At the DFT (r2SCAN) level, a V$_{4}$KO$_{10}$F(021) slab (Cm, no. 8) shows a surface energy of 0.29 J/m². At the DFT (r2SCAN) level, an Al$_{3}$Co$_{10}$B$_{8}$(010) slab (Immm, no. 71) shows a surface energy of 2.04 J/m². According to DFT (r2SCAN), the (110) surface of Cs4Rb4Po (I4/m) has a surface energy of 0.08 J/m². According to DFT (r2SCAN), a RuVP(311) slab (F-43m, no. 216) (remark: may be polar) has a surface energy of 2.08 J/m². According to DFT (r2SCAN), the (011) face of magnesium silicon arsenide (MgSiAs$_{2}$) (C222, no. 21) has a surface energy of 0.69 J/m². At the DFT (r2SCAN) level, an InPd$_{5}$As(112) slab (P4/mmm, no. 123) shows a surface energy of 1.27 J/m². According to r2SCAN+rVV10, the (201) surface of Cs2TlAsTe3 (P213) has a surface energy of 0.28 J/m². According to DFT (r2SCAN), a GaSrBa$_{2}$LiP$_{2}$H$_{2}$S(013) slab (Pmm2, no. 25) (remark: may be polar) has a surface energy of 0.56 J/m².